Computed values

ωB97X-D3(BJ) run on [SiCl₃(CH₂CH₂CH₃)···cyclo-(NHSiH₂NHSiH₂)]‡ transition state on the gas-phase pathway to SiCl₂(CH₂CH₂CH₃)(NHSiH₂NHSiH₂Cl), singlet path; second reactant: a molecular model of a silazane ring of two Si; surface modeled: silicon nitride finished: magnitude of the imaginary frequency = 53 cm-1, total Hirshfeld charge on the first reactant's atoms = -0.18 e
ωB97X-D3(BJ) run on the transition state of the gas-phase abstraction MoF6 + H → MoF5 + HF, doublet path finished: magnitude of the imaginary frequency = 1545 cm-1, Mo-H distance (additional bond between the two reactants) = 2.84 Å, Mo-H Mayer bond order (additional bond between the two reactants) = 0.20, total Hirshfeld charge on the first reactant's atoms = -0.11 e, net spin population on the first reactant's atoms = 0.35
ωB97X-D3(BJ) run on the transition state of the gas-phase ligand exchange WCl5 + Si2H6 → WHCl4 + SiH3SiH2Cl, doublet path finished: magnitude of the imaginary frequency = 137 cm-1, W-Si distance (additional bond between the two reactants) = 3.12 Å, W-Si Mayer bond order (additional bond between the two reactants) = 0.18, total Hirshfeld charge on the first reactant's atoms = -0.02 e, net spin population on the first reactant's atoms = 1.00
ωB97X-D3(BJ) run on the transition state of the gas-phase oxidative addition Ru(CO)3 + CH4 → RuH(CH3)(CO)3, singlet path finished: magnitude of the imaginary frequency = 1018 cm-1, total Hirshfeld charge on the first reactant's atoms = 0.08 e